Computed values

Formula & Symmetry & Case & Method & Remark & Result & measured \\
\hline
rutile TiO₂–ZrO₂ with (110) superlattice ordering & - & 2 + 1 cation planes per period, relaxed to zero stress, P-1, axes of the ideal rutile cell chosen so that a ≤ b & PBEsol & not checked against measurements; the rutile cell can't hold a distortion that may lower it & unit cell parameter a 4.708 Å; cell length b 4.721 Å; lattice parameter c 3.068 Å; volume per formula unit 34.07 Å3; maximum angular distortion of the unit cell from 90° 1.8 deg & - \\
Pb-substituted rutile TiO₂ (16-f.u. supercell, 1 Pb_Ti, 1 oxygen vacancy) & - & most stable of the configurations tested, unstressed, monoclinic Cm, axes as in ideal rutile with a ≤ b & PBEsol & not checked against measurements; the rutile cell is partly reconstructed; the rutile cell can't hold a distortion that may lower it & unit cell parameter a 4.637 Å; cell length b 4.637 Å; lattice parameter c 2.953 Å; volume per formula unit 31.74 Å3; maximum angular distortion of the unit cell from 90° 1.2 deg & - \\
Pd15P2 & R-3 & - & r²SCAN & - & a-axis length of the hexagonal cell 7.158 Å; c-axis length of the hexagonal unit cell 17.192 Å & - \\
NaCl-type AlN with 12.5% Zn and 12.5% Zr substitution on the cation sublattice & - & fully relaxed, single Al₃₆Zn₆Zr₆N₄₈ SQS & r2SCAN+rVV10 & not checked against measurements & a lattice parameter 4.170 Å & - \\
hexagonal SrNi₂Ge & No. 194 & - & r²SCAN & - & unit-cell parameter a 4.0962 Å; lattice parameter c 10.4714 Å & - \\
B2 TiRh & Pm-3m & - & RPBE & the lattice has imaginary phonons at 295 K in one or more functionals & unit-cell parameter a 3.1323 Å & a = 3.126 Å (CsCl type, 1273 K, X-ray diffraction) \\
wurtzite GaN with 12.5% Mg and 12.5% Si on the cation sublattice & - & fully relaxed, single Ga₃₆Mg₆Si₆N₄₈ SQS & r²SCAN & not checked against measurements & a lattice parameter 3.175 Å; lattice constant c 5.152 Å & - \\
Pca2₁ Hf₀.₅Zr₀.₅O₂ with 12.5% Y on cation sites, compensated by vacancies on 3.12% of O sites & - & (001)-oriented film at 0% biaxial strain, single Hf₁₄Zr₁₄Y₄O₆₂ special quasirandom structure & r²SCAN & not checked against measurements & a lattice parameter 5.273 Å; b-axis length 5.090 Å; lattice constant c 5.141 Å & - \\
rock salt AlN with Er on 41.7% of the cation sites & - & stress-free, one quasi-random Al28Er20N48 cell & LDA & not checked against measurements & a lattice parameter 4.441 Å & - \\
Gd-doped layered hexagonal AlN (16.7% of cation sites, layers held flat) & - & pinned to the wurtzite polymorph's (0001) surface mesh, biaxial in-plane strain of -1%, cation disorder from a single Al₄₀Gd₈N₄₈ SQS & r²SCAN & not checked against measurements & a lattice parameter 3.200 Å; lattice constant c 4.924 Å & - \\
Be-substituted rocksalt MgO (2 Be_Mg per 16-f.u. cell) & - & (001) epilayer with +1% biaxial strain, single SQS realization, P1 symmetry, pseudocubic lattice constants a ≤ b & PBEsol & not checked against measurements & unit cell parameter a 4.226 Å; cell length b 4.241 Å; lattice parameter c 4.158 Å; volume per formula unit 18.63 Å3; maximum angular distortion of the unit cell from 90° 0.6 deg & - \\
layered hexagonal (held flat) GaN with Sc on 41.7% of the cation sites & - & clamped to the wurtzite phase's (0001) plane at -2% biaxial strain, one quasi-random Ga28Sc20N48 cell & PBEsol & not checked against measurements & a lattice parameter 3.265 Å; lattice constant c 4.936 Å & - \\